DFT results

formula, symmetry, case, method, remark, luminescence band width at 300 K for capture of a hole by the defect with charge 0 [eV]
Al2SbAs, #115, "Mo interstitial defect (Mo_i), an ordered alloy", DD-RSH-CAM, a lower state may be missing; this method missed its lab check on levels, 0.21